Computed values

Within PBE, RbCdF3 in Pm-3m (on the lattice of CsCdF3) is found to have a mean distance to the closest neighbouring atom of 2.470 angstrom and a ⟨d$_{NN}$⟩ (Rb site, 12-fold coordination) of 3.225 angstrom. monoclinic Al$_{6}$FeMo in C2/m, #12 (-1.2% biaxial strain in the (100) plane) was studied in MACE-MPA-0 (machine-learned potential), where its cell volume per atom equals 13.8 Å3/atom. monoclinic Ga$_{6}$PAs$_{5}$ in Cm, #8 (-2.25% biaxial strain in the (001) plane) was studied in MACE-MPA-0+D3(BJ) (machine-learned potential), where its elastic strain energy equals 11.99 meV/atom and its avg. in-plane stress (+ = tension) equals -3.913 GPa. Within WC, ZB InP is found to have a harmonic mean of the directional hole effective masses of 0.068 m_e. Measurements on it find a hole mass of 0.64 m_e (density-of-states).